Computed values

- InP(110)–Ni3Ge interface: r2SCAN with HSE06 band edges (remark: this method failed its lab check) Ec − EF at the interface 0.31 eV, EF − Ev at the interface 1.02 eV
- Co(0001) on a rock salt-type NaCl(001) substrate: r2SCAN+rVV10 with HSE06 band edges Ec − EF at the interface 2.87 eV